Calculated properties

formula, symmetry, system, theory, remark, result
Mg2WRh3, P4/mmm, "neutral Mg vacancy, 24-atom cell", r2SCAN+rVV10, -, density of states within about 0.4 eV of the Fermi energy 0.677 states/eV per atom
V5Ge, "Cmmm, no. 65", -, DFT (PBEsol), -, lowest optical-branch frequency at the BZ center (negative for an imaginary mode) 124.0 1/cm
YIrSi, Pnma, "neutral Ir-on-Y antisite, 24-atom cell, from the pure elements", HSE06 hybrid DFT, doubtful: it includes the strain energy of another functional's geometry, formation energy E_f 2.10 eV
Ta2Mo2CN3, "P3m1, no. 156", -, PET-OMat-S (machine-learned potential), -, G_Hill 184.9 GPa; VRH-averaged elastic modulus E 465.5 GPa; stiffness matrix element C11 492.6 GPa; stiffness matrix element C12 194.6 GPa; stiffness matrix element C13 219.9 GPa; stiffness matrix element C33 675.9 GPa
CuFeSb, -, "(11-20) film, about 8 Å thick, with Pd for the outermost Cu", r2SCAN meta-GGA, doubtful, vacuum work function 4.50 eV
MnHfF6, "Fm-3m, no. 225", "neutral F vacancy (V_F), 32-atom simulation cell", r2SCAN meta-GGA, -, mean outward relaxation of the nearest neighbours around the defect -0.144 Å; maximum host-atom displacement Δr_max 0.261 Å
Ba2LaAu, "P4mm, no. 99", "Cd substituting for Au (Cd_Au), substitution level 1/8", AM05, -, density of states within about 0.4 eV of the Fermi energy 1.207 states/eV per atom
(110) B2 VRu surface, "Pm-3m, no. 221", d_slab = 10.5 Å, r2SCAN+SOC, -, vacuum work function 4.67 eV
AlB2-type MnB2, P6/mmm, "S substituting for B, 1 in 16", HSE06 hybrid DFT, doubtful: the cell may not be fully relaxed, DOS spin polarization near EF 1.86 %; net spin magnetization integrated over the cell 0.414 μ_B
(11-20) CoPbO6At surface, "P312, no. 149", d_slab = 7.8 Å, r2SCAN meta-GGA, -, average nearest-neighbor distance 1.898 Å; extent of the slab's atomic coordinates along the surface normal 7.064 Å; shortest interatomic distance 1.639 Å
Y5Sc3Sb8, "R-3m, no. 166", "neutral Y vacancy (V_Y) (site 2 of 3), 32-atom simulation cell", r2SCAN meta-GGA, -, calculated energy of the lowest unoccupied state relative to the highest occupied state 0.000 eV
PbFCl-type CaHCl, P4/nmm, "Br substituting for Cl, 1 in 16", DD-r2SCANH, -, calculated maximum gap around the Fermi energy 6.374 eV; calculated energy of the lowest unoccupied state relative to the highest occupied state 6.374 eV
η-carbide-type Ti3Cu3O, -, "Al substituting for Cu (Al_Cu) (12-fold site), substitution level 1/12", HSE06 hybrid DFT, "doubtful: the average over energy may be far from the value at the Fermi level itself, and can even change the other way", density of states within about 0.4 eV of the Fermi energy 0.594 states/eV per atom
(100) AuIn8 surface, "I4/mmm, no. 139", d_slab = 9.8 Å, HSE06 hybrid DFT, doubtful: it includes the strain energy of another functional's geometry, E_surf 0.35 J m-2
Cs2CdPb, "Cmcm, no. 63", -, r2SCAN+rVV10+SOC, doubtful: it includes the strain energy of another functional's geometry, ΔHf -0.29 eV/atom
Y4AgZn, "P4/mmm, no. 123", "neutral Y vacancy (V_Y) (next to 4 Zn), 24-atom simulation cell", r2SCAN+SOC, -, density of states within about 0.4 eV of the Fermi energy 1.066 states/eV per atom